DFT results

Task: estimate the rev-vdW-DF2//r²SCAN+rVV10 result for AlMe3 adsorbed on α-cristobalite SiO2(101) with 4.9 Si-H per nm² (coverage 0.61 per nm², intact) (remark: not checked against measurements; counts from the monomer, though the vapour can be largely dimers).
Answer: adsorption energy, defined as E(adsorbate/surface) − E(surface) − E(free adsorbate) -0.47 eV